Computed values

compound; space group; system; functional; computed bandgap energy [eV]
MgAl2SnO6; P-3m1; at 3 GPa; HSE06+D3; 1.67